Calculated properties

HSE06 predicts that Zr₂AlO [P6₃/mmc] (remark: without LO-TO splitting) has a highest-frequency Γ mode without LO–TO splitting of 474 cm-1.
PBEsol gives Lu2Pd3ZnSi4 [P-4m2] (remark: without LO-TO splitting) a highest-frequency Γ mode without LO–TO splitting of 394 cm-1.
rVV10 predicts that C14H9I [Pnma] (remark: without LO-TO splitting) has a highest-frequency Γ mode without LO–TO splitting of 3115 cm-1.
SevenNet-0+D3(BJ) (machine-learned potential) predicts that VNbO5 [P4/nmm] (remark: doubtful: it relaxed to a cell whose proportions differ from the given one's by over 8%; without LO-TO splitting) has a highest-frequency Γ mode without LO–TO splitting of 878 cm-1.
PBEsol gives LuCuCdAs₂ [P3m1] (remark: without LO-TO splitting) a highest-frequency Γ mode without LO–TO splitting of 229 cm-1.
PBEsol predicts that Nb₂NiBi [P2₁/m] (remark: without LO-TO splitting) has a highest-frequency Γ mode without LO–TO splitting of 232 cm-1.
EAM (force field) predicts that Ag4Au5Pd [P2/m] (remark: without LO-TO splitting) has a highest-frequency Γ mode without LO–TO splitting of 167 cm-1.
PET-OMAD-S (machine-learned potential) gives Zn₇Al [Fm3̄m] (remark: without LO-TO splitting) a highest-frequency Γ mode without LO–TO splitting of 272 cm-1.
EAM (force field) predicts that Co₄Pd₄Pt₅ [I4/m] (remark: without LO-TO splitting) has a highest-frequency Γ mode without LO–TO splitting of 229 cm-1.
r2SCAN+D3(BJ) predicts that C₁₀H₄Cl₄N₂O₂ [C2/c] (under an applied pressure of 6 GPa) (remark: without LO-TO splitting) has a highest-frequency Γ mode without LO–TO splitting of 3248 cm-1.
PBEsol gives V₁₁Cu [Immm] (remark: without LO-TO splitting) a highest-frequency Γ mode without LO–TO splitting of 301 cm-1.
MACE-MPA-0 (machine-learned potential) predicts that Zn6SSe4Te [P3m1] (remark: without LO-TO splitting) has a highest-frequency Γ mode without LO–TO splitting of 292 cm-1.
MACE-MPA-0 (machine-learned potential) gives W₂IrPt [Pmmm] (remark: without LO-TO splitting) a highest-frequency Γ mode without LO–TO splitting of 164 cm-1.
SevenNet-0 (machine-learned potential) gives LuAl₂Ga₆ [P6/mmm] (remark: without LO-TO splitting) a highest-frequency Γ mode without LO–TO splitting of 175 cm-1.
PBEsol gives SrAg2Hg6 [Immm] (remark: without LO-TO splitting) a highest-frequency Γ mode without LO–TO splitting of 132 cm-1.
SevenNet-0 (machine-learned potential) predicts that La10Ag8LiZn [I4/mmm] (remark: without LO-TO splitting) has a highest-frequency Γ mode without LO–TO splitting of 213 cm-1.